When ordered W0.5Mo0.5N (P-3m1) (biaxial ε_∥ = +1%, (11-20) plane) is calculated with DFT-PBE, the density of states N(E) averaged over approximately E_F ± 0.4 eV is 0.479 states/eV per atom, the strain energy per atom is 4.453 meV/atom and the mean biaxial stress (tension positive) is 7.051 GPa. When C3Ta2V (P-3m1) is calculated with rev-vdW-DF2, the density of states N(E) averaged over approximately E_F ± 0.4 eV is 0.396 states/eV per atom. We ran DFT-PBEsol on B2InSb3 (P3m1) and found that its density of states N(E) averaged over approximately E_F ± 0.4 eV is 0.374 states/eV per atom. When rhombohedral La2Ni7 ((0001)-plane biaxial strain: +2%, cell clamped out of plane) is calculated with DFT-PBEsol, the density of states N(E) averaged over approximately E_F ± 0.4 eV is 0.965 states/eV per atom, the strain energy per atom is 10.36 meV/atom and the mean biaxial stress (tension positive) is 5.765 GPa. When Al4AsGa4N7 (Pm) (+1.6% uniaxial strain parallel to [100]) is calculated with DFT-PBE, the density of states N(E) averaged over approximately E_F ± 0.4 eV is 0.055 states/eV per atom, the strain energy per atom is 2.214 meV/atom and the uniaxial stress σ (positive in tension) is 3.684 GPa. We ran DFT-PBEsol on MoGeSi (P21/m) (+3% uniaxial strain along [100], other dimensions held) and found that its density of states N(E) averaged over approximately E_F ± 0.4 eV is 0.154 states/eV per atom. When GeSiTi (Pnma) (in the TiNiGe lattice) is calculated with DFT-PBEsol, the density of states N(E) averaged over approximately E_F ± 0.4 eV is 0.392 states/eV per atom. We ran GFN1-xTB (tight binding) on Mo6NaSe8 (R-3) (biaxial ε_∥ = -2.4%, (0001) plane) and found that its density of states N(E) averaged over approximately E_F ± 0.4 eV is 0.801 states/eV per atom, its strain energy per atom is 6.424 meV/atom and its mean biaxial stress (tension positive) is -2.569 GPa. We ran AM05 on O8Ti3W (C2/m) and found that its density of states N(E) averaged over approximately E_F ± 0.4 eV is 0.552 states/eV per atom. When Sn4C9Si3 (P3m1) is calculated with DFT (LDA), the density of states N(E) averaged over approximately E_F ± 0.4 eV is 0.158 states/eV per atom. We ran AM05 on AlC2V (P3m1) and found that its density of states N(E) averaged over approximately E_F ± 0.4 eV is 0.364 states/eV per atom and its maximum site-projected spin moment is 0.019 μB. We ran r2SCAN+D3(BJ) on Mo3S8Ta (Imm2) (biaxial ε_∥ = -1.5%, (010) plane) and found that its density of states N(E) averaged over approximately E_F ± 0.4 eV is 0.256 states/eV per atom, its strain energy per atom is 7.754 meV/atom and its mean biaxial stress (tension positive) is -4.443 GPa. We ran DFT-r2SCAN on Ir4Ni4Ge3Si5 (Pm) (+3.6% shear strain between [100] and [001]) and found that its density of states N(E) averaged over approximately E_F ± 0.4 eV is 0.310 states/eV per atom. When Hf2TiNb3N6 (P3m1) (-1.5% uniaxial strain along [11-20]) is calculated with DFT-PBEsol, the density of states N(E) averaged over approximately E_F ± 0.4 eV is 0.389 states/eV per atom. When C5Ge3Pb4Sn4 (P3m1) is calculated with DFT-r2SCAN, the density of states N(E) averaged over approximately E_F ± 0.4 eV is 0.285 states/eV per atom. We ran MS2 on AgHf2 (Fmmm) and found that its density of states N(E) averaged over approximately E_F ± 0.4 eV is 0.482 states/eV per atom.